Task: estimate the r2SCAN meta-GGA result for a Si dangling bond (backed by three C) with B in place of the Si near the interface of SiO2 on the polar faces of 4H-SiC (0.8 Å into the 4H-SiC from interface 1, the Si face, (0001), of 4H-SiC against SiO2) (remark: one site in one model; shallow levels aren't counted).
Answer: charge state stable throughout the bandgap of 4H-SiC 0.00 e